Simulation summary

NaLiTaNbO6 in C2, No. 5, Na_{i}^{0}, supercell of 30 atoms / PBE / largest shift of a host atom 0.189 Å
InGa3Sb4 in R3m, (11-20) surface, 11.2 Å film / r2SCAN / electron affinity 4.0 eV
silver in Fm-3m, No. 225, (111) surface, 18.7 Å thick / EAM (force field) / surface energy 0.6 J/m²; vs measured: Ag (Fm-3m): mean surface energy = 1.14 J/m² (crystal-vapor)
lithium indium oxide in R-3m, No. 166, As_{O}, 1 of 14 replaced / PBE (remark: doubtful: it includes the strain energy of another functional's geometry) / substitution energy 5.6 eV